Calculated properties

AgCdCuS<sub>4</sub>Sn (space group I-4); LDA (remark: doubtful: it includes the strain energy of another functional's geometry); mixing energy relative to Cu<sub>2</sub>CdSnS<sub>4</sub> and Ag<sub>2</sub>CdSnS<sub>4</sub> in the I-42m structure: -4.076 meV atom⁻¹